Calculated properties

## non-crystalline InGaZnO₄ formed by cooling at 270 kelvin per picosecond, In atom (bonded to 4 O at 2.02 to 2.10 Å), defect-free, quenched sample 6
LAK on r2SCAN geometries results
remark: such values missed their lab check, which had only other elements; a learned potential made the glass
quadrupole coupling C_Q of ¹¹⁵In: 214 MHz